Computed values

Compound, Space group, Case, Theory, Calculated E_g [eV]
K2ZrMoS6, P4/mmm, at p = 6 GPa, GGA-PBEsol, 0.00